Simulation summary

formula, symmetry, case, theory, remark, result
AuAsO4, "C2/c, No. 15", holes, r²SCAN + SOC, -, highest power factor over relaxation time (300 K) 17 ×10¹⁰ W/(m K² s); highest power factor over relaxation time (600 K) 20 ×10¹⁰ W/(m K² s); highest power factor over relaxation time (900 K) 19 ×10¹⁰ W/(m K² s)
antiferroelectric NaCN, Pmmn, holes, HSE06 + SOC, -, highest power factor over relaxation time (300 K) 12 ×10¹⁰ W/(m K² s); highest power factor over relaxation time (600 K) 27 ×10¹⁰ W/(m K² s); highest power factor over relaxation time (900 K) 38 ×10¹⁰ W/(m K² s)
Y2VO8As, "I-4m2, No. 119", holes, HSE06 + SOC, -, highest power factor over relaxation time (300 K) 14 ×10¹⁰ W/(m K² s); highest power factor over relaxation time (600 K) 40 ×10¹⁰ W/(m K² s); highest power factor over relaxation time (900 K) 53 ×10¹⁰ W/(m K² s)
PbAs2O6, P-31m, holes, r²SCAN + SOC, -, "highest power factor over relaxation time (with a coefficient of at least 100 microvolt per K, 600 K) 25 ×10¹⁰ W/(m K² s)"
CdSiN2, Pna21, electrons, r²SCAN + SOC, -, highest power factor over relaxation time (300 K) 2.3 ×10¹⁰ W/(m K² s); highest power factor over relaxation time (600 K) 6.4 ×10¹⁰ W/(m K² s); highest power factor over relaxation time (900 K) 12 ×10¹⁰ W/(m K² s)
Ba5OSe4, "I4, No. 79", n-type conduction, HSE06 + SOC, -, highest power factor over relaxation time (300 K) 10 ×10¹⁰ W/(m K² s); highest power factor over relaxation time (600 K) 24 ×10¹⁰ W/(m K² s); highest power factor over relaxation time (900 K) 38 ×10¹⁰ W/(m K² s)
marcasite-type RuSb2, Pnnm, holes, r²SCAN + SOC, "The undoped crystal's own electrons and holes change the coefficient by 10 μV/K or more up to 10¹⁸ per cm³ at 300 K, up to 10²⁰ at 600 K and up to 10²⁰ at 900 K, and the second set's often at heavier doping and lower temperature too. Those values hang on the gap, and on giving electrons and holes the same relaxation time. HSE06 gives these bands a gap of 0.52 eV", "highest power factor over relaxation time (with a coefficient of at least 100 microvolt per K, 300 K) 17 ×10¹⁰ W/(m K² s)"
CuScSi, "P-62m, No. 189", n-type conduction, HSE06 + SOC, -, highest power factor over relaxation time (300 K) 0.89 ×10¹⁰ W/(m K² s); highest power factor over relaxation time (600 K) 2.6 ×10¹⁰ W/(m K² s); highest power factor over relaxation time (900 K) 2.4 ×10¹⁰ W/(m K² s)
ordered Ba0.5Ca0.5As, "P-6m2, No. 187", holes, r²SCAN + SOC, "The undoped crystal's own electrons and holes change the coefficient by 10 μV/K or more up to 10¹⁸ per cm³ at 300 K, up to 10¹⁹ at 600 K and up to 10²⁰ at 900 K, and the second set's often at heavier doping and lower temperature too. Those values, of which some even have their sign reversed, hang on the gap, and on giving electrons and holes the same relaxation time. r2SCAN usually makes a gap too narrow. HSE06 gives these bands a gap of 0.44 eV", "highest power factor over relaxation time (with a coefficient of at least 100 microvolt per K, 300 K) 3.4 ×10¹⁰ W/(m K² s); highest power factor over relaxation time (with a coefficient of at least 100 microvolt per K, 600 K) 14 ×10¹⁰ W/(m K² s)"
anti-K2NiF4-type Ca4Sb2O, -, holes, r²SCAN + SOC, -, highest power factor over relaxation time (300 K) 4.8 ×10¹⁰ W/(m K² s); highest power factor over relaxation time (600 K) 13 ×10¹⁰ W/(m K² s); highest power factor over relaxation time (900 K) 22 ×10¹⁰ W/(m K² s)
Ca2ZnAsN, P21/m, holes, r²SCAN + SOC, "The undoped crystal's own electrons and holes change the coefficient by 10 μV/K or more up to 10¹⁸ per cm³ at 900 K, and the second set's often at heavier doping and lower temperature too. Those values hang on the gap, and on giving electrons and holes the same relaxation time. r2SCAN usually makes a gap too narrow. HSE06 gives these bands a gap of 1.45 eV", highest power factor over relaxation time (300 K) 6.0 ×10¹⁰ W/(m K² s); highest power factor over relaxation time (600 K) 19 ×10¹⁰ W/(m K² s); highest power factor over relaxation time (900 K) 34 ×10¹⁰ W/(m K² s)
magnesium boronitride, "P4/mmm, No. 123", holes, HSE06 + SOC, -, highest power factor over relaxation time (300 K) 43 ×10¹⁰ W/(m K² s); highest power factor over relaxation time (600 K) 95 ×10¹⁰ W/(m K² s); highest power factor over relaxation time (900 K) 130 ×10¹⁰ W/(m K² s)
AlFe4VSi2, "R-3m, No. 166", n-type conduction, r²SCAN + SOC, "The undoped crystal's own electrons and holes change the coefficient by 10 μV/K or more up to 10¹⁹ per cm³ at 600 K and up to 10²⁰ at 900 K, and the second set's often at heavier doping and lower temperature too. Those values, of which some even have their sign reversed, hang on the gap, and on giving electrons and holes the same relaxation time", highest power factor over relaxation time (300 K) 39 ×10¹⁰ W/(m K² s); highest power factor over relaxation time (600 K) 47 ×10¹⁰ W/(m K² s); highest power factor over relaxation time (900 K) 45 ×10¹⁰ W/(m K² s)
Li2C6H4O8S2·2H2O, "P-1, No. 2", n-type conduction, r²SCAN + SOC, "The electrons are so heavy that they may hop rather than move in bands, which the calculation assumes", highest power factor over relaxation time (300 K) 5.3 ×10¹⁰ W/(m K² s); highest power factor over relaxation time (600 K) 5.9 ×10¹⁰ W/(m K² s); highest power factor over relaxation time (900 K) 5.0 ×10¹⁰ W/(m K² s)
aluminum(III) oxide, "C2/m, No. 12", holes, r²SCAN + SOC, -, highest power factor over relaxation time (300 K) 15 ×10¹⁰ W/(m K² s); highest power factor over relaxation time (600 K) 21 ×10¹⁰ W/(m K² s); highest power factor over relaxation time (900 K) 22 ×10¹⁰ W/(m K² s)
InBi3O6, "R-3, No. 148", n-type conduction, HSE06 + SOC, -, highest power factor over relaxation time (300 K) 7.1 ×10¹⁰ W/(m K² s); highest power factor over relaxation time (600 K) 16 ×10¹⁰ W/(m K² s); highest power factor over relaxation time (900 K) 22 ×10¹⁰ W/(m K² s)